DFT results

* bare Mo(110), reaction Mo(C6H6)2 → C12H11Mo* + H* (by C-H scission) at a full inhibitor layer of acetic acid (bound by AcOH → C2H3O* + O* + ½ H2; 3.9 per nm²), less one molecule per cell,, 1.54 nm² cell, gas at 10 Pa: transition-state theory on optB88-vdW//r2SCAN+rVV10 (remark: not checked against measurements; a spectator ligand has slipped on or left its metal; a structure isn't fully relaxed; an unconfirmed saddle; assumes that the H is carried off; the inhibitors move aside, over an unknown barrier; with estimated vibrations) lg(r_net / s⁻¹) per site, competing pathways excluded, T = 150 °C 4.2, lg(r_net / s⁻¹) per site, competing pathways excluded, T = 250 °C 4.2, lg(r_net / s⁻¹) per site, competing pathways excluded, T = 350 °C 4.1
* wurtzite GaN (P63mc), Sc on Ga's site next to a vacancy of Ga, net spin 2 μB at charge -1 and 1 μB at charge -2: r2SCAN + one-dimensional multiphonon theory with HSE06 coupling (remark: such values missed their lab check badly, and real capture can be far faster) direct multiphonon electron capture cross-section at 300 K, charge state -1 2.2e-21 cm²
* Ru (P63/mmc), Cr on Ru's site at the top of the slip by 1/3[-12-10] on (10-10): r²SCAN (remark: not checked against measurements; the reference site may not be converged) segregation energy at the site closest to the fault plane (negative = bound) -0.110 eV, ΔE_seg (most favorable site near the fault, negative = segregation favored) -0.217 eV
* decomposition of adsorbed SiI₃OCH(CH₂N(CH₃)₂)(CH₃) to adsorbed dmap and SiI₃ on silicon-terminated NiSi₂(111), dmap: 1-dimethylamino-2-propoxide: optB88-vdW//rev-vdW-DF2 (remark: not checked against measurements) ΔrE for separately adsorbed species -1.01 eV
* the reaction AlH3I* → AlH2I* + H* on Al-terminated γ-TiAl(110): harmonic transition-state theory on optB88-vdW//rev-vdW-DF2 (remark: the same calculation in rev-vdW-DF2 missed its lab check on barriers; a bond is so stretched that an adsorbate may be little more than its pieces) log10 of the forward rate constant in s⁻¹ at 200 °C 11.6, log10 of the forward rate constant in s⁻¹ at 300 °C 11.9, log10 of the forward rate constant in s⁻¹ at 400 °C 12.1, log10 of the backward rate constant in site⁻¹ s⁻¹ at 300 °C and unit coverages 9.8
* Ta5B6 (Cmmm), r2SCAN structure, axes a < c < b: r2SCAN + Boltzmann transport with a constant relaxation time (remark: this method missed its lab check on Hall coefficients for a constant mean free path) initial slope dρ_H/dB of the ordinary Hall resistivity for B ∥ a at 295 K (negative if electron-like) -6.30 ×10⁻¹⁰ m³/C, ordinary Hall coefficient for B ∥ b and ωcτ ≪ 1 at 295 K (RH < 0 for electrons) -2.75 ×10⁻¹⁰ m³/C, 295 K low-field ordinary Hall coefficient (B along c, electrons negative, holes positive) -1.21 ×10⁻¹⁰ m³/C, orientationally averaged weak-field ordinary Hall coefficient at 295 K -3.42 ×10⁻¹⁰ m³/C
* PdSi (Pnma), 0.2 at.% excess Si: RPBE + dilute-defect thermodynamics (remark: the same calculation in r2SCAN missed its lab check on diffusion in compounds; a lower path may exist) apparent activation energy for a-axis diffusion by the Pd vacancy mechanism at 300 °C, vacancy formation plus migration 2.15 eV, effective activation energy for diffusion along a via the Pd antisite-vacancy pair at 300 °C (formation + migration) 5.42 eV, effective activation energy for diffusion along a via the Si antisite-vacancy pair at 300 °C (formation + migration) 1.87 eV, effective Ea of diffusion by the divacancy mechanism at 300 °C, a direction, sum of formation and migration energies 2.20 eV, apparent activation energy of a-axis diffusion by the Si interstitial mechanism at 300 °C, including defect formation and migration 2.49 eV
* the reaction Rh(CH2CHCH)* → Rh* + CH2CHCH* on Si-terminated MnP-type RhSi(011) (axes b < a < c): optB88-vdW//rev-vdW-DF2 (remark: the same calculation in rev-vdW-DF2 missed its lab check; DFT didn't follow the whole path) intrinsic activation energy of the surface step, from the adsorbed reactant 0.31 eV
* extra copper atom in amorphous SiO₂ with an OH content of one group per six Si atoms, charge state q = 0, arithmetic mean over cells: r2SCAN+rVV10 on r2SCAN geometries (remark: not checked against measurements; the glass is a bond-switching model; a lower path may be missing) barrier for 10 Å migration out of its deepest site 1.69 eV
* SiBrCH₃* → SiCH₃* + Br* on the Si-terminated NbSi₂(10-12) surface: optB88-vdW//rev-vdW-DF2 (remark: the same calculation in rev-vdW-DF2 missed its lab check; the saddle has no imaginary mode on a rigid slab; the surface itself rearranges) intrinsic activation energy of the surface step, from the adsorbed reactant 0.03 eV
* Σ25(534) STGB (rotation axis [11-2]) in face-centered cubic Ir: GGA-PBEsol (remark: the same calculation in r2SCAN missed its lab check) grain boundary energy 1.715 J/m2
* antiparallel bilayer of MoSe2 in AbA CbC stacking, stacking notation starts at the bottom, capitals mark anions: optB86b-vdW (remark: not checked against measurements; sensitive to the choice of valence shells) relative energy with respect to AbA BaB stacking 22.31 meV per unit cell, interlayer distance between facing atomic planes 3.261 Å
* amorphous In-Ga-Zn oxide (In:Ga:Zn = 1:1:2), Zn atom (bonded to 4 O; 3.77 Å from the defect) at interstitial H (charge -1; as H on metal; nearest metals Zn at 1.7 Å, In at 1.9 Å, Zn at 3.2 Å, Ga at 3.3 Å and Ga at 3.3 Å): r²SCAN (remark: such values missed their lab check; a learned potential made the glass; usually not the lowest form at this charge) C_Q(⁶⁷Zn) -23.6 MHz, quadrupolar asymmetry 0.64
* gas-phase dissociative ionization e⁻ + InMe(OH)2 → InMe(OH)⁺ + OH + 2 e⁻: B2GP-PLYP-D3(BJ)//ωB97X-D3(BJ) (remark: not checked against measurements) thermochemical threshold Eth(0 K) 10.36 eV
* low-density a-InGaZnO₄ (ρ = 4.75 g/cm³), O atom (bonded to 3 In; 3.56 Å from the defect) at interstitial H (charge +1; as a hydroxyl; nearest metals Zn at 2.4 Å, Zn at 2.4 Å, Ga at 2.7 Å, In at 2.9 Å and Zn at 3.4 Å): HSE06 on r2SCAN geometries (remark: such values missed their lab check; a learned potential made the glass) C_Q (e²qQ/h) of ¹⁷O 5.06 MHz
* amorphous oxide of Ga and Zn in the atomic ratio 1:2, O atom (bonded to 4 Zn at 1.93 to 2.27 Å), defect-free quenched configuration #1: LAK on r2SCAN geometries (remark: such values missed their lab check; a learned potential made the glass) C_Q (e²qQ/h) of ¹⁷O 4.62 MHz
* SF6 adsorbed on hydroxylated hexagonal La2O3(0001), with 10.0 OH per nm², coverage 0.83 per nm², reacted: split into SF4 (unbound) and 2 × F (on La), 2 S-F bonds opened: ωB97M-V//r2SCAN+rVV10 (remark: not checked against measurements; one of several forms of this termination; the surface is metastable, as it has a lower form; other products may be lower) ΔE_ads, reactive, from the gas phase (exothermic < 0) -1.98 eV
* amorphous phase of In-Ga-Zn-O with 1:4:1 cation stoichiometry, Zn atom (bonded to 4 O at 1.92 to 2.29 Å), defect-free quenched configuration #1: LAK on r2SCAN geometries (remark: such values missed their lab check; a learned potential made the glass) C_Q(⁶⁷Zn) 34.0 MHz
* amorphous oxide of In and Zn in the atomic ratio 1:1, In atom (bonded to 5 O at 2.03 to 2.21 Å), defect-free quenched configuration #3: r²SCAN (remark: such values missed their lab check, which had only other elements; a learned potential made the glass) indium-115 quadrupolar coupling C_Q -118 MHz, quadrupolar asymmetry 0.23
* 2×1 reconstruction of the clean Si(001) surface, reaction SiH3Cl(g) → SiH2Cl* + H* (dissociative adsorption) at the two atoms of one dimer (bare Si and bare Si), 2.36 nm² supercell: transition-state theory on RPBE//r2SCAN+rVV10 (remark: r2SCAN+rVV10 missed its lab check on barriers) log₁₀ of the rate of crossing the barrier from the gas, per free site, in s⁻¹, at p = 1 Torr and T = 400 °C 0.1, log₁₀ of the rate of crossing the barrier from the gas, per free site, in s⁻¹, at p = 1 Torr and T = 600 °C 0.5, log₁₀ of the rate of crossing the barrier from the gas, per free site, in s⁻¹, at p = 1 Torr and T = 800 °C 0.8, log₁₀ of the rate of crossing the barrier from the gas, per free site, in s⁻¹, at p = 1 Torr and T = 1000 °C 1.0
* gaseous Ga(OH)⁺, doublet, cation of: hydroxogallium: ωB97X-D3(BJ) vibrational wavenumber in the harmonic approximation (mode 1 out of 3, lowest first) 631 cm⁻¹, vibrational wavenumber in the harmonic approximation (mode 2 out of 3, lowest first) 818 cm⁻¹, vibrational wavenumber in the harmonic approximation (mode 3 out of 3, lowest first) 3759 cm⁻¹
* dissociative electron ionisation of an isolated SeO₂(OH) molecule giving neutral SeO(OH), O⁺ and 2 outgoing electrons: CCSD(T)//ωB97X-D3(BJ) (remark: not checked against measurements) thermochemical threshold Eth(0 K) 16.07 eV
* amorphous oxide of In and Zn in the atomic ratio 1:3, Zn atom (bonded to 4 O; 3.62 Å from the defect) at an O vacancy holding one H (charge -1; as H on metal; the missing O was bonded to 3 In and 1 Zn; nearest metals In at 1.7 Å, Zn at 2.0 Å, Zn at 2.2 Å, Zn at 2.7 Å and Zn at 3.0 Å): r²SCAN (remark: not checked against measurements; a learned potential made the glass; it may ionize in a larger cell; metals trap two of the electrons, and in HSE06 such forms are almost never as stable as charge +1; without the cell's charged background, about 0.2 eV higher per unit of positive charge; with the core hole its sign may differ) initial-state Zn 1s core-level binding energy shift relative to the Zn average in the defect-free film -0.09 eV, initial-state contribution to the Zn 1s binding energy shift, referenced to the same atom with no defect present 0.22 eV
* a shorted capacitor of tetragonal (P4mm) PbTiO3 (001) between Pt(001) electrodes, 17 cation planes thick, ending in PbO, fcc Pt strained to fit the film, abrupt single-domain model, with Ca in place of all the outermost cations at its top interface, polarized toward the top interface: HSE06 band edges on the r2SCAN+rVV10 line-up (remark: this method missed its lab check; carriers spilled into the film in r2SCAN+rVV10, so barriers and fields reflect a pinned band edge, not the interface) electron Schottky barrier height with polarization pointing away from the interface 1.52 eV, Schottky barrier for electrons ΦBn (P toward the contact) 0.10 eV, EF − EV at the interface that the polarisation points away from 1.33 eV, hole Schottky barrier height with polarization pointing toward the interface 2.75 eV